With DFT-r2SCAN, we obtain for C at the Σ11 (113)[1-10] symmetric tilt grain boundary in bcc Mo (most stable site, one solute atom per 0.99 nm²) a minimum C-Mo distance from the solute of 2.12 Å, a Bader charge of solute C of -1.55 e and an atomic volume of the C solute (Voronoi) of 10.0 Å³.